Computed values

When a neutral vacant Pd site (4-fold site) in Y2Pd3RhGe4 in P-4m2 (40-atom cell, from the pure elements) is calculated with SevenNet-0 (machine-learned potential), the E_form is 1.41 eV.